Computed values

As2Se3 (arsenic selenide) (space group No. 12), In_{As} defect, 4i lattice site, nearest-neighbour shell of 6 Se atoms, mean separation 2.68 Å by r2SCAN+rVV10 (remark: this charge state isn't settled) → d_min(In–Se), q = -2 2.72 Å, In dopant offset from the lattice site at q = -2 0.19 Å